DFT results

crystal; symmetry; case; method; remark; result
monoclinic WCa3O6; P2_1/c; (111) facet; r²SCAN; -; E_surf 1.2 J/m2
tetragonal AgTh2; I4/mcm; (211) facet; r2SCAN+rVV10; -; workfunction 3.6 eV
monoclinic TiCu2Te3; C2/m; -; r2SCAN+rVV10; -; "density ρ 6.64 g/cc; E_hull (compound itself excluded from the hull) -29 meV/atom; E_coh 3.91 eV per atom; density of states at the Fermi level 0.05 per eV per atom"
Zn2SiO4 phase IV; -; aluminum-on-silicon substitution (AlSi); the study of a defect in DD-RSH-CAM (with r2SCAN's lattice and size correction); -; "donor ionisation energy EC − ED calculated with DD-RSH-CAM 4.98 eV; acceptor charge transition level (CTL) of the defect above EV in DD-RSH-CAM 2.84 eV; DD-RSH-CAM depth of the defect's deepest level from the nearer band edge 2.84 eV"
tetragonal Zn3Sr2As2O2; I4/mmm; -; r2SCAN with spin-orbit coupling; -; "Rashba character of the spin texture around the conduction band minimum in r²SCAN 0.00 %; valence-band-edge valley splitting calculated with r²SCAN 0.000 meV"
monoclinic HfLi2O3; C2/m; -; HSE; -; calculated band gap 5.7 eV
triclinic Cs2NiN4O12; P-1; -; r2SCAN+rVV10; -; formation energy -0.9 eV per atom
hexagonal AlZnMg14; P-6m2; -; r²SCAN; -; mean atomic volume 21 Å³/atom
orthorhombic ZrCa2O4; Pbam; -; r²SCAN; -; "density ρ 4.22 g/cc; E_hull (compound itself excluded from the hull) -7 meV/atom; E_coh 6.53 eV per atom"
Ba8Nb7O24; P-3m1; -; r²SCAN; -; formation energy -3.2 eV per atom
cubic Ni3Zr3Sb4; I-43d; -; r²SCAN; -; "density ρ 8.28 g/cc; E_hull (compound itself excluded from the hull) 16 meV/atom; E_coh 4.84 eV per atom"
ScZr2NbC4; R-3m; -; r²SCAN; -; bulk modulus B0 226 GPa
trigonal Hf6ON2; P-31m; (0001) facet; r²SCAN; -; E_surf 2.1 J/m2
monoclinic MoDy2O6; C2/c; -; HSE; 4f levels left out; calculated band gap 3.6 eV
beta-TaBiO4; -; -; r²SCAN; -; formation energy -2.4 eV per atom
Nb3Te2; I4/mmm; (001) surface; r²SCAN; -; workfunction 3.9 eV